First-principles data

formula & symmetry & system & functional & atomic volume [Å3/atom] \\
\hline
Li5InTe4 & I-42m & - & HSEsol & 27 \\
BaSrInTaO6 & I-4, tetragonal & - & r²SCAN & 14 \\
Yb2Al3Sn3 & Pmmm, orthorhombic & - & r²SCAN & 22 \\
TiW5Tc2 & Pn-3m, cubic & - & r²SCAN & 15 \\
Cs2BiF5 & I4mm, tetragonal & - & r²SCAN & 24 \\
Fe4SiP3 & Pm, monoclinic & non-spin-polarized & r²SCAN & 11 \\
Ba2NiUO6 & Fm-3m & - & r2SCAN+U & 15 \\
Y3Rh9Sn3Si2 & P-62m, hexagonal & - & r²SCAN & 17 \\